We ran r2SCAN on W on Al's site at the top of the slip by 1/6[11-2] on (111) in Al (aluminum) [No. 225] (remark: not checked against measurements; the reference site may not be converged) and found that its ΔE_seg (site adjacent to the fault plane, nearest position, negative = segregation favored) is 0.118 eV, its ΔE_seg (most favorable site near the fault, negative = segregation favored) is -0.020 eV and its Δγ per 1% of sites (dilute random solution estimate) is 6.5 mJ/m².

We ran r2SCAN on Ru on Cu's site at the coherent twin boundary on (111) in Cu (copper) [No. 225] (remark: not checked against measurements) and found that its ΔE_seg (site adjacent to the fault plane, nearest position, negative = segregation favored) is 0.028 eV and its ΔE_seg (most favorable site near the fault, negative = segregation favored) is -0.012 eV.

When Te on C's site at the coherent twin boundary on (111) in C (carbon) [No. 227] (charge 0) is calculated with HSE06 on r²SCAN geometries (remark: not checked against measurements; a lower structure may be missing), the ΔE_seg (site adjacent to the fault plane, nearest position, negative = segregation favored) is -0.483 eV and the ΔE_seg (most favorable site near the fault, negative = segregation favored) is -0.624 eV.

When Mn on Rh's site at the antiphase boundary on (110) in RhAl [Pm-3m] (with a shift of 1/2[1-11], after sliding sideways from the ideal structure) is calculated with PBEsol on r²SCAN geometries (remark: not checked against measurements; this method finds another magnetic state), the ΔE_seg (site adjacent to the fault plane, nearest position, negative = segregation favored) is -0.079 eV.

When Mn on Mo's site at the stacking fault on (110) in MoSi2 [I4/mmm] (with a shift of 1/4[1-11]) is calculated with r2SCAN (remark: not checked against measurements; the guest's magnetic state differs between sites), the ΔE_seg (site adjacent to the fault plane, nearest position, negative = segregation favored) is -0.077 eV.

We ran HSE06 on r²SCAN geometries (VASP) on interstitial Ar at the extrinsic stacking fault on (111) in Ge (germanium) [No. 227] (charge 0) (remark: not checked against measurements) and found that its minimum segregation energy over sites in or beside the fault (negative for attraction) is -1.423 eV.

We ran PBEsol on r²SCAN geometries on W on Ag's site at the top of the slip by 1/6[11-2] on (111) in Ag (silver) [No. 225] (remark: not checked against measurements; this method finds another magnetic state) and found that its ΔE_seg (site adjacent to the fault plane, nearest position, negative = segregation favored) is 0.120 eV and its ΔE_seg (most favorable site near the fault, negative = segregation favored) is 0.007 eV.

When Mo substituting for one Si atom at a depth of 2.7 Å in Si-terminated IrSi(011) (axes b < a < c) is calculated with BEEF-vdW on rescaled rev-vdW-DF2 geometries (remark: the same calculation in rev-vdW-DF2 missed its lab check on pure metals; a whole plane shifted sideways, so it may depend on the slab's size; reference state: a whole plane shifted sideways, so it may depend on the slab's size), the segregation energy relative to the equivalent site 4.5 Å below the surface (negative if this site is favored) is -0.20 eV.

When Ga on Pt's site at the intrinsic stacking fault on (111) in Pt (platinum) [No. 225] is calculated with PBEsol on r²SCAN geometries (remark: not checked against measurements), the ΔE_seg (site adjacent to the fault plane, nearest position, negative = segregation favored) is -0.026 eV and the ΔE_seg (most favorable site near the fault, negative = segregation favored) is -0.039 eV.

We ran rev-vdW-DF2 on Ni-terminated δ-Ni2Si(100) with Ga substituted for one Si atom 0.6 Å below the surface (axes b < a < c) (remark: this method missed its lab check on pure metals) and found that its segregation energy relative to the equivalent site 3.5 Å below the surface (negative if this site is favored) is -0.12 eV.

We ran RPBE on r²SCAN geometries on Ru on Ti's site at the stacking fault on (001) in TiSi2 (titanium disilicide) [No. 70] (with a shift of 1/4[110], axes b < a < c) (remark: not checked against measurements) and found that its ΔE_seg (site adjacent to the fault plane, nearest position, negative = segregation favored) is -0.130 eV.

When P on N's site at the prismatic stacking fault on (11-20) in AlN (aluminum nitride) [No. 186] (with a shift of 1/2[1-101], charge 0) is calculated with r2SCAN (remark: not checked against measurements), the ΔE_seg (site adjacent to the fault plane, nearest position, negative = segregation favored) is -0.561 eV.

We ran RPBE on r²SCAN geometries on Si on Ni's site at the antiphase boundary on (112) in NiAl (nickel monoaluminide) [No. 221] (with a shift of 1/2[11-1]) (remark: not checked against measurements; may be too low, as whole planes slid) and found that its ΔE_seg (site adjacent to the fault plane, nearest position, negative = segregation favored) is -1.090 eV.

We ran PBEsol on r²SCAN geometries on Fe on Zn's site at the intrinsic stacking fault on (111) in ZnSe (zinc selenide) [No. 216] (charge +1) (remark: not checked against measurements) and found that its dopant segregation energy at the site closest to the fault plane, taken from the side of the polar fault with the lower dopant energy, negative values meaning segregation is favored is -0.002 eV.

We ran PBEsol on rescaled r²SCAN geometries (VASP) on Sb on Ga's site at the intrinsic stacking fault on (111) in GaP (gallium phosphide) [No. 216] (charge 0) (remark: not checked against measurements) and found that its ΔE_seg (site adjacent to the fault plane, nearest position, negative = segregation favored) is -0.275 eV.

We ran PBEsol on rescaled r²SCAN geometries (VASP) on interstitial Li at the double Shockley stacking fault (6,2) on (0001) in SiC (silicon carbide) [No. 186] (4H polytype, Zhdanov numbers counted towards the Si face, charge +1) (remark: not checked against measurements; uncertain by about 0.01 eV from the potential step across the fault) and found that its ΔE_seg (most stable site in or adjacent to the polar fault vs. the side where the guest is lower in energy, < 0 if bound) is 0.013 eV.

When As on Ir's site at the intrinsic stacking fault on (111) in Ir (iridium) [No. 225] is calculated with r2SCAN (remark: not checked against measurements), the ΔE_seg (site adjacent to the fault plane, nearest position, negative = segregation favored) is -0.329 eV.

When Co/Si-terminated CoSi(100) with one Co atom 0.9 Å below the surface replaced by Ga (Ga relaxes off the site) is calculated with BEEF-vdW on rescaled rev-vdW-DF2 geometries (remark: the same calculation in rev-vdW-DF2 missed its lab check on pure metals), the segregation energy relative to the equivalent site 4.3 Å below the surface (negative if this site is favored) is -1.78 eV.

When Be on Al's site at the intrinsic stacking fault on (111) in AlSb [F-43m] (charge -1) is calculated with HSE06 on r²SCAN geometries (VASP) (remark: not checked against measurements; uncertain by about 0.005 eV from the potential step across the fault), the dopant segregation energy at the site closest to the fault plane, taken from the side of the polar fault with the lower dopant energy, negative values meaning segregation is favored is 0.032 eV and the dopant segregation energy at the most favorable site near the fault, taken from the side of the polar fault with the lower dopant energy, negative values meaning segregation is favored is 0.014 eV.

We ran RPBE on r²SCAN geometries on Co on Al's site at the top of the slip by [001] on (110) in RuAl (ruthenium aluminide) [No. 221] (remark: not checked against measurements; the reference site may not be converged; the straight path's top, though a path that relaxes sideways is lower) and found that its ΔE_seg (site adjacent to the fault plane, nearest position, negative = segregation favored) is 0.403 eV and its ΔE_seg (most favorable site near the fault, negative = segregation favored) is 0.015 eV.

We ran HSE06 on r²SCAN geometries (VASP) on Zn on Ga's site at the intrinsic stacking fault on (111) in GaAs (gallium arsenide) [No. 216] (charge -1) (remark: not checked against measurements; uncertain by about 0.005 eV from the potential step across the fault) and found that its dopant segregation energy at the site closest to the fault plane, taken from the side of the polar fault with the lower dopant energy, negative values meaning segregation is favored is 0.007 eV and its dopant segregation energy at the most favorable site near the fault, taken from the side of the polar fault with the lower dopant energy, negative values meaning segregation is favored is 0.000 eV.

When Re on Ru's site at the I2 stacking fault on (0001) in Ru (ruthenium) [No. 194] is calculated with RPBE on r²SCAN geometries (remark: not checked against measurements; the reference site may not be converged), the ΔE_seg (site adjacent to the fault plane, nearest position, negative = segregation favored) is 0.026 eV and the ΔE_seg (most favorable site near the fault, negative = segregation favored) is -0.021 eV.

When Cu on Ta's site at the top of the slip by 1/2[1-11] on (110) in Ta [Im-3m] is calculated with PBEsol on r²SCAN geometries (remark: not checked against measurements), the ΔE_seg (site adjacent to the fault plane, nearest position, negative = segregation favored) is -0.093 eV.

When Si on B's site at the coherent twin boundary on (111) in BP (boron phosphide) [No. 216] (a rotation twin, charge +1) is calculated with r²SCAN (VASP) (remark: not checked against measurements; uncertain by about 0.005 eV from the potential step across the fault), the dopant segregation energy at the site closest to the fault plane, taken from the side of the polar fault with the lower dopant energy, negative values meaning segregation is favored is -0.050 eV.